Simulation summary

YHF (space group F-43m, cubic), under 12 GPa
functional: DFT-LDA
D(E) averaged from about 0.2 eV below to about 0.2 eV above EF: 0.350 states/eV per atom
Fermi velocity averaged over the Fermi surface: 4.957 10⁵ m/s

beta-SnSe (space group Cmcm, orthorhombic), uniaxial strain ∥ [001]: -0.8%
functional: rev-vdW-DF2
lattice parameter a: 4.281 Å
b: 11.76 Å
lattice constant c: 4.239 Å
ρ: 6.150 g/cm^3
mean NN distance: 2.742 Å
shortest Sn–neighbor distance in the first coordination shell: 2.742 Å
measured: unstrained SnSe (orthorhombic distorted rock salt, Pnma): density 6.18 g/cm³ (300 K)

HgClI (space group P-4m2, tetragonal)
functional: HSE06@PBE
calculated min. direct gap: 1.669 eV

GaBP2 (space group P3m1)
functional: DFT (PBEsol)
E_f: -0.1 eV per atom

GaSb2 (space group Pa-3)
functional: r2SCAN meta-GGA
remark: doubtful
D(E) averaged from about 0.4 eV below to about 0.4 eV above EF: 0.564 states/eV per atom

Zn3Bi2S2Cl8 (space group C2/m, monoclinic), (001) plane strained biaxially by -1.5%
functional: PBE+D3(BJ)
total energy per atom referenced to zero strain: 3.004 meV/atom
average in-plane normal stress (+ tensile, − compressive): -1.101 GPa

ordered TlCl0.5I0.5 (space group Amm2, orthorhombic)
functional: rev-vdW-DF2
E_f: -0.9 eV per atom

rock-salt GaN (space group Fm-3m)
functional: MACE-MPA-0 (machine-learned potential)
Debye temperature from elastic wave velocities: 617.8 K
measured: GaN (wurtzite, P63mc): Debye temperature 600 K